According to r²SCAN+rVV10, the reaction H* → H(g) (desorption of a radical) at a surface Ga atom at the trench's edge on otherwise adsorbate-free β2(2×4) GaAs(001) (with a bare neighbouring As atom, 2.55 nm² surface cell) has a length of the Ga-H bond before it breaks of 1.55 Å. According to r²SCAN+rVV10, the reaction H* → H(g) (desorption of a radical) at a surface Ga atom on H/GaN(0001) (three out of four top-layer atoms carry H, 1.05 nm² simulation cell) has a length of the Ga-H bond before it breaks of 1.55 Å. At the r²SCAN+rVV10 level, the reaction H* → H(g) (desorption of a radical) at a surface Ga atom on otherwise clean GaSb(110) (a neighbouring Sb bears nothing, 1.58 nm² cell) shows a length of the Ga-H bond before it breaks of 1.56 Å.